Crystal & Space group & Case & Method & Remark & Result & observed \\
\hline
Ba2ScO3Cl & P4/nmm & - & PBEsol & - & theoretical band gap 3.50 eV & - \\
In3Al2P3Sb2 & R3m & - & PET-OMat-S+D3(BJ) (machine-learned potential) & - & lowest optical phonon at the zone centre (negative if imaginary) 28.52 cm⁻¹ & - \\
PtIrO$_{4}$ & #65 & - & vdW-DF & - & density of states within about 0.4 eV of the Fermi level 0.608 states/eV per atom & - \\
Ru$_{2}$Si$_{3}$ (ruthenium sesquisilicide) & #164 & - & PBEsol & - & energy of formation -0.46 eV/atom & - \\
GaInNSb & #31 & - & r2SCAN & - & density of states within about 0.2 eV of the Fermi level 0.139 states/eV per atom & - \\
Ga$_{2}$CuAu$_{4}$Y & #123 & - & PET-OMAD-S (machine-learned potential) & - & elastic constant C44 26.75 GPa; Poisson's ratio (Hill average) 0.410; longitudinal speed of sound in a polycrystal 3.253 km/s; transverse speed of sound in a polycrystal 1.269 km/s; elastic Debye temperature 165.6 K & - \\
TaGeAs & #153 & - & WC & - & density of states within about 0.4 eV of the Fermi level 0.433 states/eV per atom & - \\
CuMgP & #186 & - & PBE0 & doubtful: it includes the strain energy of another functional's geometry & energy relative to the F-43m structure 18.64 meV/atom & - \\
NiHfP & #187 & - & MACE-MPA-0 (machine-learned potential) & - & lowest optical phonon at the zone centre (negative if imaginary) 110.4 cm⁻¹ & - \\
KSrMg4 & F-43m & - & mBEEF & doubtful & density of states within about 0.2 eV of the Fermi level 0.735 states/eV per atom & - \\
PbO$_{2}$ (lead dioxide) & #12 & pressurized to 3 GPa & r2SCAN & doubtful: two programs disagree under PBEsol & lattice constant a 15.49 Å & - \\
CuRu$_{2}$Nb & #123 & - & HISS & - & density of states within about 0.2 eV of the Fermi level 0.476 states/eV per atom; mean Fermi velocity 5.610 10⁵ m/s; shear modulus (Hill average) 111.8 GPa; Young's modulus (Hill average) 294.5 GPa; elastic constant C11 398.9 GPa; elastic constant C12 142.5 GPa & - \\
SiSn & #58 & - & PET-OMAD-S (machine-learned potential) & - & elastic Debye temperature 279.4 K & - \\
Sn$_{2}$Ti & #139 & - & r2SCAN & - & density of states within about 0.2 eV of the Fermi level 1.006 states/eV per atom; mean Fermi velocity 4.312 10⁵ m/s; Drude plasma energy (mean over directions) 5.386 eV; Drude plasma energy (in the basal plane) 5.513 eV; Drude plasma energy (along c) 5.122 eV; resistivity times mean free path, ρλ (mean over directions) 9.306 10⁻¹⁶ Ω m² & - \\
LaAgMgCa & #44 & - & PBEsol & - & density of states within about 0.4 eV of the Fermi level 0.810 states/eV per atom; highest zone-centre vibration of the computed cell 213.1 cm⁻¹; energy of mixing from CaMg2La and CaAg2La in the Fm-3m structure 40.30 meV/atom & - \\
AuCuBa$_{4}$O$_{4}$Cl$_{2}$ & #12 & - & PBEsol & - & bulk modulus 47 GPa & - \\
Pb$_{3}$Mg$_{2}$S$_{3}$Se$_{2}$ & #166 & biaxially strained by -1% in the (10$\bar{1}$0) plane & HSE06 & - & theoretical band gap 1.00 eV & - \\
Mg$_{2}$SiO$_{4}$ (magnesium orthosilicate) & #227 & biaxially strained by -1.2% in the (001) plane & MACE-MPA-0+D3(BJ) (machine-learned potential) & - & energy relative to the unstrained cell 3.066 meV/atom; mean in-plane stress, positive in tension -4.422 GPa & - \\
K$_{3}$Rb$_{3}$TeS$_{2}$Se$_{3}$ & #146 & under uniaxial strain of +1.5% in the [1$\bar{1}$00] direction, other dimensions fixed & PBEsol & - & energy relative to the unstrained cell 0.758 meV/atom; uniaxial stress, positive in tension 0.451 GPa & - \\
GaAl3N4 & R-3m & - & HSE06+BSE & - & refractive index at 589 nm with excitons 2.385 & - \\
orthorhombic tridymite (silica) & #20 & biaxially strained by -2% in the (100) plane & HSE06 & - & theoretical band gap 7.51 eV & unstrained SiO2 (amorphous, fused silica): band gap 9.0 eV (298 K) \\
TiPtAu2 & Cmcm & - & PBEsol & - & bulk modulus 200 GPa & - \\
IrBaH$_{6}$ & #166 & - & HSE06 & without LO-TO splitting & top optical phonon 2159 cm-1 & - \\
MnBa$_{2}$O$_{2}$Cl$_{2}$ & #139 & constrained to the Sr$_{2}$MnO$_{2}$Cl$_{2}$ lattice & HSE06 & - & largest spin moment on one atom 4.271 μB & - \\